{"formula": "orthorhombic SnSSe", "sg": "#74", "case": "(110) surface, thickness t = 8.0 Å", "xc": "HSE06@PBE", "electron affinity χ [eV]": 4.88}
{"formula": "In3AlGa2P3As3", "sg": "P31m", "case": "(10-10) surface, 12.3 Å film", "xc": "PBE", "average nearest-neighbor distance ⟨dNN⟩ [Å]": 2.462, "distance between the top and bottom atomic planes of the slab [Å]": 11.23, "smallest interatomic separation [Å]": 2.347}
{"formula": "tetragonal KLaTi2O6", "sg": "#123", "case": "neutral missing oxygen atom (VO) (site 3 of 3), relative to the pure elements, supercell of 40 atoms", "xc": "MACE-MPA-0 (machine-learned potential)", "formation enthalpy [eV]": 4.61}
{"formula": "rhombohedral Si3C", "sg": "#160", "xc": "PBEsol", "mean atomic volume [Å3/atom]": 14.2}